Computed values

PdSiSe (space group Pca21) by r²SCAN shifted to the HSE06 gap -> refractive index extrapolated to infinite wavelength 4.57, ion-clamped dielectric constant 20.9, refractive index n (λ = 589 nm) 5.17, static electronic birefringence 0.093, birefringence at 589 nm 0.736, threshold energy for direct absorption of 1 per micrometer 0.90 eV
InAuLa$_{4}$ (space group P2$_{1}$/m, monoclinic) by r2SCAN meta-GGA -> Drude plasma frequency 2.05 eV, square root of the mean-square Fermi velocity 2.24 ×10⁵ m/s, λ × ρ$_{0}$ 28.3 ×10⁻¹⁶ Ω m², minimum unscreened plasma frequency 1.96 eV, maximum plasma frequency 2.10 eV, figure of merit ρλ along the optimal transport axis 26.4 ×10⁻¹⁶ Ω m²
Y$_{3}$Te$_{4}$ (space group C2/m, monoclinic) by r²SCAN+rVV10 -> 450 nm reflectance 33 %, 550 nm reflectance 29 %, 633 nm reflectance 22 %, 650 nm reflectance 21 %
BeNaBO$_{3}$ (space group P$\bar{1}$, triclinic) by r2SCAN meta-GGA -> electron effective mass at 10° from the c axis 0.46 m0, electron m* at 18° relative to the a axis 0.57 m0, conduction-band effective mass 11° off the ac-plane normal 0.62 m0
BaPd4Si12 (space group Im-3) by r2SCAN meta-GGA -> reflectance dip wavelength 670 nm, reflectance at the dip 52 %
C$_{6}$H$_{8}$Li$_{2}$O$_{4}$ (space group P$\bar{1}$, triclinic) by r²SCAN+rVV10 -> m$_{h}$* at 20° from [1$\bar{1}$$\bar{1}$] 11 m0, effective mass of holes at 14° to the b-axis 36 m0
Pd$_{9}$CoV$_{2}$ (space group P4/mmm, tetragonal) by r2SCAN meta-GGA -> V 3d partial density of states at the Fermi level per eV per V atom 1.70, Co 3d partial density of states at the Fermi level per eV per Co atom 0.99, Pd 4d partial density of states at the Fermi level per eV per Pd atom 0.67
manganese(II) tetrafluoroborate (Mn(BF$_{4}$)$_{2}$) (space group C2/m, monoclinic) by r²SCAN+U+rVV10 (remark: elastically unstable) -> stiffness coefficient c$_{44}$ 16.7 GPa, stiffness coefficient c$_{55}$ 22.5 GPa, stiffness coefficient c$_{66}$ 2.4 GPa, stiffness coefficient c$_{15}$ -14.6 GPa, stiffness coefficient c$_{25}$ -10.3 GPa, stiffness coefficient c$_{35}$ -1.6 GPa
U$_{2}$AsON (space group P3m1, trigonal) by r2SCAN meta-GGA -> CIELAB lightness 66, CIELAB a* -1, yellowness (b*) 0.00, CIELAB chroma C* 1
Co$_{2}$Ba$_{4}$Se$_{4}$I$_{5}$ (space group I4/m, tetragonal) by r²SCAN+rVV10 -> volume 33.7 Å³ per atom
ZnPd$_{6}$Sb (space group P4/mmm, tetragonal) by r2SCAN meta-GGA -> N(E$_{F}$) with SOC 0.69 per eV per atom
Mo$_{2}$YCsO$_{8}$ (space group P2/c, monoclinic) by r2SCAN meta-GGA -> stiffness coefficient c$_{44}$ 19.1 GPa, stiffness coefficient c$_{55}$ 8.7 GPa, stiffness coefficient c$_{66}$ 12.2 GPa, stiffness coefficient c$_{15}$ 5.4 GPa, stiffness coefficient c$_{25}$ 2.1 GPa, stiffness coefficient c$_{35}$ -2.9 GPa
GeNbTe6 (space group C2/m) by r²SCAN+rVV10 -> 4s orbital population per Ge atom (occupied states) 1.6, Ge 4s-band center vs. E$_{F}$ (occupied states) -8.60 eV, 4p orbital population per Ge atom (occupied states) 2.4, 4d orbital population per Nb atom (occupied states) 4.3, Nb 4d-band center vs. E$_{F}$ (occupied states) -3.11 eV, 5s orbital population per Te atom (occupied states) 1.9
Pd$_{2}$IrLa$_{3}$ (space group Cmmm, orthorhombic) by r2SCAN meta-GGA -> Drude plasma frequency 3.86 eV, square root of the mean-square Fermi velocity 5.01 ×10⁵ m/s, λ × ρ$_{0}$ 17.5 ×10⁻¹⁶ Ω m², minimum unscreened plasma frequency 3.57 eV, maximum plasma frequency 4.15 eV, figure of merit ρλ along the optimal transport axis 16.2 ×10⁻¹⁶ Ω m²
AmB$_{3}$F$_{12}$ (space group P6$_{3}$/m, hexagonal) by r2SCAN meta-GGA -> net magnetization 0.38 Bohr magnetons per atom
K8ZnTl10 (space group P4/nnc) by r2SCAN meta-GGA -> m$_{e}$* (DOS) 0.58 m0, conduction-band effective DOS at 300 K 1.1e+19 per cm³, ΔE to next CB 0.13 eV, effective mass of holes 0.99 m0, hole DOS effective mass 3.1 m0, VB effective density of states at 300 K 1.4e+20 per cm³